First-principles data

Within derived from the RPA on a second structure type (on r2SCAN's orbitals), zinc-blende MgSe (type: rock salt) is found to have an absolute RPA energy difference from the rock-salt form of 11 meV per atom.
MgPo (space group F-43m) (type: rock salt) was studied in derived from the RPA on a second structure type (on r2SCAN's orbitals), where its absolute RPA energy difference from the rock-salt form equals 45 meV per atom.